Computed values

IrCuAl4 (R-3m) by PET-OMAD-S (machine-learned potential) => elastic stiffness constant C<sub>44</sub> 37.29 GPa, Poisson's ratio from the Hill-averaged bulk and shear moduli 0.325, longitudinal sound velocity v<sub>l</sub> (polycrystalline) 5.170 km/s, v<sub>t</sub> (polycrystal) 2.630 km/s, θ<sub>D</sub> from the mean sound velocity 346.4 K
ZrMoN<sub>2</sub> (zirconium molybdenum nitride) (P-6m2, no. 187), (11-20) surface, 4.4 Å thin film by LDA => work function φ 3.92 eV
TiIrO<sub>4</sub> (titanium iridium oxide) (P-42<sub>1</sub>m, no. 113), neutral vacancy on the Ti sublattice (VTi), supercell of 24 atoms by vdW-DF-cx => near-Fermi-level density of states (DOS, window half-width ≈ 0.4 eV) 0.552 states/eV per atom
CuCrO<sub>2</sub> (copper chromium oxide) (C2/m, no. 12), neutral vacancy on the Cu sublattice (VCu), supercell of 32 atoms by PBEsol => average outward displacement of the defect's nearest neighbors 0.059 Å, displacement d<sub>max</sub> of the most displaced host atom 0.099 Å
Hf3ZrO8 (I-42m) by optB88-vdW (remark: doubtful) => harmonic mean of the directional hole effective masses 1.221 mₑ
Co-Ni compound Co<sub>5</sub>Ni (P2/m, no. 10), (001) surface, 12.0 Å thin film by LDA => magnetic moment per atom 1.44 μB/atom
Nb4WCN4 (P3m1), neutral Nb vacancy (site 2 of 4), 40-atom cell by r2SCAN => near-Fermi-level density of states (DOS, window half-width ≈ 0.4 eV) 0.145 states/eV per atom
SrZrO<sub>3</sub> (strontium zirconium oxide) (Pnma, no. 62) by PBEsol0 => computed bandgap 5.95 eV